crystal & symmetry & case & functional & remark & result & experiment \\
\hline
LiLa$_{2}$FeO$_{6}$ & R-3, No. 148 & +2.4% biaxial strain in the (0001) plane, other dimensions held & HSE06 & - & largest on-site spin moment 2.657 μB & - \\
Li$_{2}$HgFeF$_{7}$ & Imma, No. 74 & - & PBE+U & - & mean atomic volume 12.8 A^3/atom & - \\
2H graphite (carbon) & - & +3% biaxial strain in the (0001) plane & GFN1-xTB (tight binding) & without LO-TO splitting & maximum zone-center phonon frequency (no LO-TO splitting) 1249 cm⁻¹ & unstrained C (graphite, P63/mmc): highest zone-centre phonon = 1588 cm⁻¹ (E2u intralayer mode, IR active, infrared reflectance) \\
beta-MoB & Cmcm & - & WC & - & density of states N(E) averaged over approximately E$_{F}$ ± 0.2 eV 0.447 states/eV per atom; mean magnitude of the group velocity on the Fermi surface 5.808 10⁵ m/s & - \\
Co$_{10}$B$_{4}$CTe & I422, No. 97 & -3% biaxial strain in the (001) plane, other dimensions held & MACE-MPA-0 (machine-learned potential) & - & energy difference ΔE with respect to the unstrained lattice 31.24 meV/atom; ⟨σ$_{∥}$⟩ (tension positive) -19.63 GPa & - \\
RhCo2 & P-3m1 & -1% biaxial strain in the (0001) plane & PBEsol & - & density of states N(E) averaged over approximately E$_{F}$ ± 0.2 eV 1.013 states/eV per atom; spin polarisation in the vicinity of the Fermi level -7.90 %; largest on-site spin moment 1.700 μB; energy difference ΔE with respect to the unstrained lattice 3.896 meV/atom; ⟨σ$_{∥}$⟩ (tension positive) -5.761 GPa & - \\
LaPbAlTiO6 & P42/mmc & - & MACE-MPA-0 (machine-learned potential) & - & bulk elastic modulus 183 GPa & - \\
nickel monoxide & R-3m, No. 166 & +3% biaxial strain in the (0001) plane & PET-OMat-S (machine-learned potential) & - & energy difference ΔE with respect to the unstrained lattice 16.32 meV/atom; ⟨σ$_{∥}$⟩ (tension positive) 9.456 GPa & - \\